At the r2SCAN level, the point defect P(Se) in rhombohedral In3Se2 (space group #166) (1/14 substitution) shows an electronic density of states near the Fermi level (within about 0.4 eV) of 0.289 states/eV per atom.
At the r2SCAN level, orthorhombic Ge5Si2C (space group #35) (remark: doubtful) shows an electronic density of states near the Fermi level (within about 0.4 eV) of 0.065 states/eV per atom.
According to r2SCAN, the point defect Ti(Sc) (site 2 of 3) in trigonal HfSc3C2Sb2 (space group #156) (1/12 substitution) has an electronic density of states near the Fermi level (within about 0.4 eV) of 0.450 states/eV per atom.
According to LDA, the point defect v(Ge)^× (next to 3 C and 1 Si) in monoclinic GeSi3C (space group #8) (calculated in a cell of 40 atoms) has an electronic density of states near the Fermi level (within about 0.4 eV) of 0.177 states/eV per atom.
At the rVV10 level, VSnSe4 (space group P-1) shows an electronic density of states near the Fermi level (within about 0.4 eV) of 0.685 states/eV per atom, an electron spin polarization in an energy window around E_F of 40.81 % and a maximum local spin moment of 0.948 Bohr magnetons.
At the r2SCAN level, a neutral Au-on-Mg antisite in Mg2RhAu4 (space group I4/mmm) (28-atom cell) shows an electronic density of states near the Fermi level (within about 0.4 eV) of 0.364 states/eV per atom.
At the MS-B86bl level, hexagonal MnHf6As2 (space group #189) shows an electronic density of states near the Fermi level (within about 0.4 eV) of 0.732 states/eV per atom, an electron spin polarization in an energy window around E_F of -0.40 % and a maximum local spin moment of 1.385 Bohr magnetons.
At the r2SCAN level, the point defect B(Si) (site 2 of 4) in trigonal WSi4C5 (space group #156) (1/16 substitution) shows an electronic density of states near the Fermi level (within about 0.4 eV) of 0.166 states/eV per atom.
At the r2SCAN level, rhombohedral Ru7Mo3W3 (space group #160) shows an electronic density of states near the Fermi level (within about 0.4 eV) of 0.972 states/eV per atom.
At the r2SCAN level, monoclinic Al2CuMo4Nb (space group #6) shows an electronic density of states near the Fermi level (within about 0.4 eV) of 0.565 states/eV per atom.
According to r2SCAN+rVV10, triclinic Ga3Zn8Sr3 (space group #2) has an electronic density of states near the Fermi level (within about 0.4 eV) of 0.381 states/eV per atom.
According to N12, a vanadium atom occupying a Ta lattice site (site 2 of 2) in triclinic W3Ta2S8Se2 (space group #1) (1/4 substitution) has an electronic density of states near the Fermi level (within about 0.4 eV) of 0.286 states/eV per atom.